rev-vdW-DF2 gives substitutional Ti at the Si site 0.3 Å below the Ni/Si-terminated NiSi(111) surface (indexed with b < a < c, Ti off-site after relaxation) (remark: this method missed its lab check on pure metals) a substitutional energy of Ti at the Si site (μ_Ti and μ_Si from the pure solids) of 0.08 eV and a solute segregation energy (zero at the corresponding site 4.9 Å deep, negative where this site is more stable) of -0.46 eV.
CCSD(T)//ωB97X-D3(BJ) gives gaseous Al(SH)2 (name: bis(sulfanyl)aluminium) (remark: not checked against measurements) a vertical IE of 7.99 eV, an adiabatic ionization potential of 7.16 eV, a vertical first electron affinity of 1.58 eV, an EA (adiabatic) of 2.03 eV and a vertical photodetachment energy of the anion of 2.38 eV.
r2SCAN predicts that an In atom (bonded to 5 O and 1 H; to 6 O without the defect; 2.20 Å from the defect) at an O vacancy holding one H (charge +1; as H on metal; the missing O was bonded to 2 In and 1 Zn; nearest metals In at 2.0 Å, Zn at 2.1 Å, In at 2.2 Å, In at 3.1 Å and Zn at 3.7 Å) in amorphous ternary oxide containing indium and zinc in a mole ratio of 1 to 1 (remark: not checked against measurements; a learned potential made the glass; without the cell's charged background, about 0.2 eV higher per unit of positive charge; with the core hole its sign may differ) has an initial-state ΔBE(In 1s) vs. the In mean in the defect-free film of -0.09 eV and an initial-state In 1s core-level shift (CLS) from the same atom's binding energy in the pristine structure of 0.54 eV.
LAK on r2SCAN geometries predicts that an O atom (bonded to 1 In and 2 Zn at 2.02 to 2.20 Å) in amorphous In-Ga-Zn oxide (In:Ga:Zn = 5:1:3) (defect-free, quenched sample 3) (remark: such values missed their lab check; a learned potential made the glass) has a ¹⁷O quadrupole coupling C_Q (eQV_zz/h) of -2.04 MHz.
transition-state theory on PBE0-D3(BJ) gives the gas-phase reaction AuMe3(PMe3) + H2O → AuMe2(OH)(PMe3) + CH4 (remark: not checked against measurements; the barrier from the reactants' complex may be much higher) a log10 of the pseudo-first-order rate constant in s⁻¹ at 100 Pa of co-reactant and 200 °C of -11.8, a log10 of the pseudo-first-order rate constant in s⁻¹ at 100 Pa of co-reactant and 300 °C of -9.2 and a log10 of the pseudo-first-order rate constant in s⁻¹ at 100 Pa of co-reactant and 400 °C of -7.4.
RPBE gives Sb_Cu in fcc Cu (remark: the same calculation in PBEsol missed its lab check) an Ω_rel of 12.2 Å3, a slope of the defect formation energy versus biaxial strain in the (111) plane (tensile positive) of -124 meV/% and a strain coefficient of the formation energy for uniaxial stress along [100], tension positive of -18 meV/%.
ωB97M-V/SMD//B3LYP-D4 with no outer waters predicts that the aqueous conversion of [Cu(C5H7O2)(H2O)4]⁺ (octahedral, doublet, ligand bound by 2 carbonyl O) to [Cu(C5H7O2)(H2O)3]⁺ (square pyramidal, doublet, ligand bound by 2 carbonyl O) (balanced by liquid water; ligand, in any protonation state: acetylacetonate) (remark: not checked against measurements) has a standard ΔG at 25 °C of -3.0 kJ/mol.
PBE0-D3(BJ) predicts that gaseous BCl2Br has an electric dipole moment of 0.03 D, an orbital energy of the HOMO of -8.65 eV, a calculated HOMO-LUMO energy gap of 6.77 eV, a zero-point energy (ZPE) of 18.8 kJ/mol, a S°_298 of 310 J/(mol K) and a harmonic vibrational frequency of the most intense IR band of 893 1/cm.
PBEsol + Boltzmann transport with a constant mean free path gives beta-Ca (r2SCAN-optimized geometry) (remark: not checked against measurements; the lattice has imaginary phonons at 295 K in one or more functionals) a transverse Lorentz-force magnetoresistance Δρ/ρ (mean over three axes, B × MFP = 100 T nm) of 2.8 %, a transverse Lorentz-force magnetoresistance Δρ/ρ (mean over three axes, B × MFP = 1000 T nm) of 60 %, a three-axis-averaged longitudinal orbital magnetoresistance at Bλ = 100 T·nm of 2.5 % and a three-axis-averaged longitudinal orbital magnetoresistance at Bλ = 1000 T·nm of 54 %.
r2SCAN gives an O atom (bonded to 2 In and 1 Ga; 2.52 Å from the defect) at an O vacancy holding one H (charge -1; as H on metal; the missing O was bonded to 1 In and 2 Ga; nearest metals Ga at 1.7 Å, Ga at 1.9 Å, In at 2.0 Å, In at 3.2 Å and Ga at 3.2 Å) in amorphous ternary oxide containing indium and gallium in a mole ratio of 3 to 1 (remark: such values missed their lab check; a learned potential made the glass; it may ionize in a larger cell; metals trap two of the electrons, and in HSE06 such forms are almost never as stable as charge +1) a ¹⁷O quadrupole coupling C_Q (eQV_zz/h) of 5.20 MHz and a quadrupolar asymmetry parameter η_Q of 0.36.
transition-state theory on r2SCAN+rVV10 predicts that the reaction [C6H6N]* + MoO2Cl2 → Cl* + [C6H6N]MoO2Cl at a full inhibitor layer of aniline (bound by aniline + OH* → C6H6N* + H2O; 4.3 per nm²), less one molecule per cell, on amorphous InGaZnO4 with 6.9×10¹⁴ OH/cm² (cell footprint 1.16 nm², gas pressure set to 10 Pa) (remark: not checked against measurements; in the adsorbed product the ligand only bridges to the surface; one patch of a glass that a learned potential made; the slab has a lower form; with estimated vibrations) has an Arrhenius activation energy for desorption of the gaseous product at 400 °C of 1.34 eV, a log10 A (s⁻¹) for desorption of the gaseous product at 400 °C of 18.0 and a lg(k_des/s⁻¹) for gaseous product desorption, T = 400 °C of 7.9.
HSE06-D3(BJ)//r2SCAN+rVV10 predicts that a full inhibitor layer of ethanol (bound by EtOH + OH* → C2H5O* + H2O) on amorphous HfO2 with 6.7×10¹⁴ OH/cm² (lateral cell area 1.19 nm², 5.9 molecules per square nanometre) (remark: r2SCAN+rVV10 missed its lab check on layers' densities and losses; one patch of a glass that a learned potential made) has a mean ΔE_r per molecule of -0.15 eV and a reaction energy of re-inserting the least stable molecule into the layer of 0.02 eV.
transition-state theory with Eckart tunneling on PBE0-D3(BJ)//ωB97X-D3(BJ) predicts that the vapor-phase conversion of Ir(CH2CHCH2)(CO)3 into IrH(CH2CHCH2)(OH)(CO)3 via H2O oxidative addition (remark: the same calculation in ωB97M-V missed its lab check on rates; may be far slower at low pressure) has a log10 k_HPL at 100 °C (k in cm³/molecule/s) of -39.3, a log10 k_HPL at 200 °C (k in cm³/molecule/s) of -33.9, a log10 k_HPL at 300 °C (k in cm³/molecule/s) of -30.2 and a log10 k_HPL at 400 °C (k in cm³/molecule/s) of -27.7.
LC-ωPBE-D3(BJ)/SMD//B3LYP-D4 gives the breaking of the silicon-silicon bond in SiH(OH)2-SiH3 (a molecular model of silicon) by liquid water (pure water, 3 explicit water molecules added, direct reaction, no adduct formed) (remark: this method missed its lab check; the change with temperature is unreliable) a log₁₀(k_TST/s⁻¹) per bond (pure H₂O, 80 °C) of -4.8 and a log₁₀(k_TST/s⁻¹) per bond (pure H₂O, 160 °C) of -3.2.
rev-vdW-DF2 predicts that Mo(CH3C(CH2)(CH3)N)((CH3)3CN)* → Mo((CH3)3CN)* + CH3C(CH2)(CH3)N* on the Mo(110) surface (remark: the saddle has no imaginary mode on a rigid slab; the barrier may be too low, as DFT didn't follow the whole path) has a d_TS(Mo-N), breaking bond of 3.19 Å, a net Bader charge of the adsorbate at the transition state of -2.00 e and an E_ZPE(TS) − E_ZPE(IS) of -0.05 eV.
r2SCAN predicts that B_Mg-Na_Mg in MgO [Fm-3m, no. 225] (charge 0, Cs symmetry, local vibrational mode: the 4th highest of 4) has a KE(defect B)/KE(mode) of 0.58, a fractional contribution to the mode's kinetic energy from the larger contributor of 2 oxygen atoms 1.40 Å from the defect's boron of 0.08, a fractional contribution to the mode's kinetic energy from the smaller contributor of 2 oxygen atoms 1.40 Å from the defect's boron of 0.08, a normalized kinetic energy distribution (KED) weight in the mode for a neighboring O atom 1.43 Å away from the defect's B of 0.08 and an angular deviation from ⟨111⟩ of the motion of the boron atom in the defect of 3 deg.
r2SCAN on r2SCAN+rVV10 geometries gives one CO2 molecule in densified amorphous SiO2 (at one cell's lowest site, centred 2.53 Å from the nearest atom of the undisturbed glass, closest contact C to O 2.66 Å) (remark: not checked against measurements; the glass is a bond-switching model) a dissolution energy (referenced to the free gas, negative if favorable) of 0.17 eV.
r2SCAN + one-dimensional multiphonon theory with HSE06 coupling gives Li on Ga's site next to a vacancy of N in wurtzite GaN [P63mc] (net spin 1 μB at charge 0 and 0 μB at charge -1, in a metastable form at charge -1) (remark: one charge is never the lowest (negative U); such values missed their lab check badly, and real capture can be far faster) a direct multiphonon-emission cross section for conduction-band electron capture at 300 K, q = 0 of 1.3e-15 cm².
HSE06 ΔSCF on r2SCAN+rVV10 geometries gives an In atom (in C2H6In; bonded to 2 C, and to O and Ge of the surface) of reacted InMe3 (split into C2H6In (on Ge and O) and CH3 (on Si)) on Si0.5Ge0.5(100) with all dimers as OH–Si–Ge–H, alternating in orientation along the row (adsorbate coverage of 0.82 per nm²) (remark: its lab check passed, but had no case like this; one random arrangement of the alloy; its calibration, in a metal, may not carry over; other products may be lower) an In 3d5/2 BE (vs. E_vac of the adsorbate-free surface, one-point calibration to experiment) of 448.85 eV.
HSE06 on r2SCAN geometries predicts that an In atom (bonded to 5 O; 3.41 Å from the defect) at interstitial H (charge -1; as H on metal; nearest metals Ga at 1.7 Å, Zn at 2.0 Å, Zn at 2.4 Å, Zn at 2.8 Å and Zn at 3.2 Å) in amorphous In-Ga-Zn oxide (In:Ga:Zn = 2:1:3) (remark: such values missed their lab check, which had only other elements; a learned potential made the glass; usually not the lowest form at this charge) has a ¹¹⁵In NMR quadrupolar coupling parameter C_Q of 221 MHz.
CCSD(T)//ωB97X-D3(BJ) predicts that the gas-phase dissociative electron attachment e⁻ + ClOF → ClF⁻ + O (remark: not checked against measurements) has a 0 K thermochemical limit for the reaction of -0.62 eV.
LAK on r2SCAN geometries gives an O atom (bonded to 2 In and 1 Ga; 3.95 Å from the defect) at an O vacancy (charge 0; the missing O was bonded to 1 In, 1 Ga and 1 Zn; nearest metals Zn at 1.7 Å, In at 2.0 Å, Ga at 2.6 Å, Zn at 3.2 Å and Ga at 3.6 Å) in a-InGaZnO (In:Ga:Zn = 1:3:2) (remark: such values missed their lab check; a learned potential made the glass) a ¹⁷O quadrupole coupling C_Q (eQV_zz/h) of 3.53 MHz.
PBEsol (partly with r2SCAN force constants) + T-matrix and Boltzmann transport predicts that Ta_Si in diamond cubic Si (defect density 1e20 cm-3, -1 charge state, 2 unpaired spins, electron-phonon scattering not included) (remark: the same calculation in r2SCAN missed its lab check on dopants that give free carriers; leaves out scattering by the defect's spin or reorientation; from a small supercell, whose images affect the defect strongly) has a mean rate of pure mass-difference scattering of phonons by defects at 1 THz of 1.4 ns⁻¹, a mean rate of pure mass-difference scattering of phonons by defects at 1.5 THz of 14 ns⁻¹, a mean rate of pure mass-difference scattering of phonons by defects at 2 THz of 220 ns⁻¹, a mean rate of pure mass-difference scattering of phonons by defects at 3 THz of 82 ns⁻¹, a mean rate of pure mass-difference scattering of phonons by defects at 4 THz of 50 ns⁻¹ and a mean rate of pure mass-difference scattering of phonons by defects at 6 THz of 59 ns⁻¹.
ωB97X-V predicts that the saddle point for the gas-phase MoCl5 + SiH2Cl2 → Mo(SiHCl2)Cl4 + HCl silylation reaction (doublet PES) has a d(H–Cl) of the forming bond of 1.58 Å and a Mayer bond order of the forming H-Cl bond of 0.38.